* CsCl-type AlIr, on the lattice of AlCu: LAK mean carrier speed at the Fermi energy 4.977 10⁵ m/s
* AgInSn in Cm, +1% biaxial strain in the (010) plane: RPBE (remark: doubtful) mean carrier speed at the Fermi energy 10.02 10⁵ m/s
* CoAl3 in Pm-3m, +3% uniaxial strain along [111]: AM05 (remark: doubtful) mean carrier speed at the Fermi energy 5.361 10⁵ m/s
* simple cubic antimony, at 1 GPa: LDA mean carrier speed at the Fermi energy 16.00 10⁵ m/s
* CsCl-type AuZn: GGA-PBE (remark: doubtful) mean carrier speed at the Fermi energy 15.21 10⁵ m/s
* Heusler FeCo2Ge in Fm-3m: WC mean carrier speed at the Fermi energy 2.435 10⁵ m/s, largest single-site spin moment (m_max) 2.757 μB
* CdAg2Sn in F-43m: GGA-PBE mean carrier speed at the Fermi energy 9.677 10⁵ m/s
* PtCu3 in Pm-3m: GGA-PBEsol (remark: doubtful) mean carrier speed at the Fermi energy 5.849 10⁵ m/s
* CoNiSnSi in P4mm, -0.5% biaxial strain in the (001) plane: r²SCAN mean carrier speed at the Fermi energy 3.573 10⁵ m/s, elastic strain energy 0.469 meV atom⁻¹, half-trace of the in-plane stress tensor (compression negative) -0.936 GPa
* RuCu2 in Fm-3m: GGA-PBEsol (remark: doubtful) mean carrier speed at the Fermi energy 2.607 10⁵ m/s
* HfTiGe2 in Amm2, +1% biaxial strain in the (001) plane: GGA-PBE (remark: doubtful) mean carrier speed at the Fermi energy 3.840 10⁵ m/s
* hcp Li in P63/mmc: GGA-PBE (remark: doubtful) mean carrier speed at the Fermi energy 7.959 10⁵ m/s
* MnFePt2 in P4/mmm: r²SCAN (remark: not the ground state; doubtful) mean carrier speed at the Fermi energy 5.361 10⁵ m/s
* α-cobalt in P63/mmc, +1.6% biaxial strain in the (0001) plane, other dimensions held: WC (remark: doubtful) mean carrier speed at the Fermi energy 3.472 10⁵ m/s
* HfZrN2 in P-6m2: GGA-PBE (remark: doubtful) mean carrier speed at the Fermi energy 4.830 10⁵ m/s
* hafnium monosilicide in Cmmm, on the lattice of TiSi: optB88-vdW mean carrier speed at the Fermi energy 6.458 10⁵ m/s